[AMSET without the carriers' screening of phonons (r2SCAN's bands fitted to HSE06's, with spin-orbit coupling)] Na2GaAlSn4 [P21], temperature: 900, bands: hse06, carriers: electrons, doping: 19: POP share of the total electron scattering rate at 900 K (pure crystal) = 88 %, intrinsic electron–polar-phonon scattering rate at 900 K = 35.2 per ps, thermoelectric power from AMSET for 10¹⁹ electrons/cm³ at 900 K = -368 μV K⁻¹
[r²SCAN] cadmium tin phosphide (CdSnP14) [Pnma, #62]: mass per unit volume = 3.06 g/cm3, E_coh = 3.31 eV per atom
[r2SCAN+U] Cu8ZnCoTa6O24 [P1]: maximum local magnetic moment = 2.61 Bohr magnetons, net magnetization = 0.00 T, energy of the lowest non-ferromagnetic order relative to the ferromagnetic state = -4 meV per magnetic atom
[HSE] magnesium iridium oxide (MgIr2O4) [Fd-3m, #227]: theoretical direct gap Eg^dir = 2.92 eV
[r²SCAN] cobalt manganese nitride (CoMn3N4) [Pm-3m, #221]: magnetization M = 0.3 Bohr magnetons per atom
[HSE06, on the structure from r2SCAN+U] tantalum vanadium oxide (Ta2V4O9) [P321, #150]: high-frequency dielectric constant ε∞ = 6.07
[r²SCAN] thallium lutetium scandium telluride (Tl2LuSc5Te10) [C2/m, #12], (100) slab: ionization energy = 5.1 eV
[r2SCANh] SrBi4Ta2O11Te [Pmc2_1, #26]: theoretical direct gap Eg^dir = 2.14 eV, mass per unit volume = 8.96 g/cm3, energy relative to the most stable decomposition products = 5 meV per atom
[r²SCAN] cubic Laves phase LuCo2 [Fd-3m, #227]: formation energy from the elements = -0.2 eV per atom
[r2SCAN+rVV10] Pb-Bi compound PbBi3 [P-3m1, #164], non-spin-polarized: average volume per atom = 34 Å³ per atom
[r²SCAN] β-MoSi2: orientationally averaged coefficient of linear thermal expansion αL at 300 K from fully quasiharmonic r²SCAN calculations = 7.4 ppm/K, proportion of the positive part of the thermal expansion coefficient α at 300 K cancelled by phonons with Grüneisen parameter γ < 0, from the r2SCAN functional = 0.00 % [observed: MoSi2 (tetragonal C11, I4/mmm): linear thermal expansion coefficient = 8.4 10⁻⁶/K]
[Boltzmann equation in r2SCAN+U] MoBO3 [P6_3/m, #176]: wave-like tunneling fraction of the lattice thermal conductivity at 300 K from the Boltzmann transport equation with r2SCAN+U = 0.58 %, mean phonon Γ/ω at 300 K (r2SCAN+U BTE) = 0.74 %